crystal & space group & case & functional & remark & result \\
\hline
a-SiO$_2$ surface, OH coverage 4.1 nm⁻² & - & reaction O-H* + SiHCl3 → O-SiHCl2* + HCl (first ligand exchange), periodic surface cell, 1.45 nm² & ωB97M-V//r²SCAN+rVV10 with a CCSD(T) cluster correction & r2SCAN+rVV10 missed its lab check on barriers; one patch of a glass that a learned potential made & activation barrier (from the adsorbed state) 1.10 eV; transition-state energy (relative to the separated reactants) 0.44 eV; reverse barrier (from the adsorbed products) 1.11 eV; overall barrier (largest rise from any state to a later one, desorption included) 1.10 eV \\
InGaZnO4 (R3m) with Sn on 6.25% of the In sites (7.7×10²⁰ cm⁻³) & - & crystal with Ga and Zn in separate layers, periodic array of neutral dopants, at the undoped r2SCAN lattice, no spin-orbit coupling & r²SCAN & not checked against measurements & Fermi level above the conduction band edge (undoped host with as many electrons in rigid bands) 1.000 eV; density of states at the Fermi level (undoped host with as many electrons in rigid bands) 1.5e+21 per eV per cm³ \\
gas-phase dissociation Ge(O)Me2 → Ge(O)Me + CH3 & - & - & CCSD(T)//ωB97X-D3(BJ) & not checked against measurements & bond dissociation energy at 0 K 2.91 eV \\
one Zr atom on free-standing monolayer h-BN with a single N vacancy & - & - & HSE06+rVV10 on r²SCAN+rVV10 geometries & not checked against measurements; a trap on the path costs more to leave & barrier to pass through the sheet from where it lands (from above) 3.21 eV; barrier to pass through the sheet from where it lands (from below) 3.21 eV \\
splitting of surface-bound SiH into hydrogen and silicon adatoms on the (110) face of molybdenum already carrying 7.1 SiCl per square nanometer & - & cell cross-section 1.12 nm^2 & optB88-vdW//rev-vdW-DF2 & not checked against measurements & reaction energy (each species adsorbed separately) 0.72 eV \\
Cu$_2$O(100) with a bridging OH density of 5.6 nm⁻², as a model of the native oxide on Cu & - & reaction Ru(EtCp)(NC4H4) → Ru(NC4H4)* + EtCp* (Ru(EtCp)(NC4H4) = (ethylcyclopentadienyl)(pyrrolyl)ruthenium), 1.43 nm² surface unit cell, gas-phase pressure of 10 Pa & transition-state theory on r²SCAN+rVV10 & this method missed its lab check on sticking probabilities; with estimated vibrations & log10 of the prefactor of the reaction from the adsorbed state in s⁻¹ (250 °C) 12.7; log10 of the rate constant of the reaction from the adsorbed state in s⁻¹ (250 °C) -19.8 \\
Si & - & Cu$_{Si}$, charge 0, spin 1/2, about Cs symmetry, nucleus: Si with 4 Si at 2.36 to 2.37 Å, 4.46 Å from the atom with the most spin, mean of 2 alike & HSE06 & not the lowest state that a search found; not HSE06's ground state; may be spin-contaminated; sensitive to the k-mesh; rough, as it's sensitive to the k-mesh; the isotropic part lacks core polarization & principal ²⁹Si hyperfine value (smallest in size) -8.02 MHz; principal ²⁹Si hyperfine value (middle in size) -8.76 MHz; principal ²⁹Si hyperfine value (largest in size) -19.8 MHz \\
beta-Si$_3$N$_4$ & P6$_3$/m & C$_{Si}$, charge -2, atom: C with 3 N at 1.51 to 1.53 Å and 1 Si at 1.94 Å, part of the defect & HSE06 ΔSCF on r²SCAN geometries & such values missed their lab check & core-level C 1s binding-energy shift (relative to C on Si's site at charge 0) -4.63 eV \\
Mo self-diffusion along the coincidence interface of Mo(110) with N-terminated WC-type TaN(0001) & - & 15:14 coincidence cell, rotation angle 0.4°, TaN strained by 1.4% and -0.7% & PBEsol & the same calculation in r2SCAN missed its lab check; an idealized interface & formation energy of the Mo vacancy 2.09 eV; formation energy of the Mo self-interstitial 2.15 eV \\
InGaZnO$_4$ & P2/m & (N$_{O}$ + N$_{O}$) complex, Ga and Zn ordered in rows, charge +2, C1 symmetry, local vibrational mode: the only one, mainly a stretch of N-N & HSE06 at r²SCAN's lattice & its lab check passed, but had no case like this; the ground state's spin is unsure & harmonic wavenumber 1441 cm-1 \\
TiN & Fm$\bar{3}$m & randomly distributed Ti vacancies, 12.0 defects per 100 lattice sites, i.e. 24% of the Ti sublattice, static lattice, directionally averaged & LDA + Kubo-Greenwood on PBEsol geometries & not checked against measurements; the cells have too few levels near the Fermi level for a sure extrapolation; the true value may be far higher, owing to localization & residual resistivity 874 μΩ cm; residual resistivity per defect concentration 73 μΩ cm per % of sites \\
hydroxylated wurtzite ZnO(0001) (5.6 bridging OH/nm²) & - & band of the rock of CH3 bonded to Si (mixed with the antisymmetric Si-C stretch of CH3 bonded to Si; the 3rd highest in wavenumber of 3 such; 2 modes per cell) at the reacting site after the step O-H* + SiMe3(NMe2) → O-SiMe3* + HNMe2, supercell cross-section 1.1 nm² & r²SCAN+rVV10 & the slab has an unscreened polarization field; the product may have lower forms & share of the named motion in the band 69 % \\